DFT results

DD-RSH-CAM gives Si on O's site in α-quartz GeO2 in P3121 (remark: this charge state isn't settled) a closest silicon–oxygen distance, charge state +1 of 1.57 Å, an off-centre displacement of the Si atom at charge +1 of 2.40 Å, a closest silicon–oxygen distance, charge state 0 of 1.59 Å, an off-centre displacement of the Si atom at charge 0 of 2.29 Å, a closest silicon–germanium distance, charge state -2 of 2.26 Å and an off-centre displacement of the Si atom at charge -2 of 1.15 Å.

r2SCAN predicts that Si on O's site in ferroelectric LiNbO3 in R3c has a closest silicon–oxygen distance, charge state +6 of 1.78 Å, an off-centre displacement of the Si atom at charge +6 of 3.30 Å, a closest silicon–oxygen distance, charge state +4 of 1.78 Å, an off-centre displacement of the Si atom at charge +4 of 2.13 Å, a closest silicon–oxygen distance, charge state +2 of 1.67 Å and an off-centre displacement of the Si atom at charge +2 of 1.58 Å.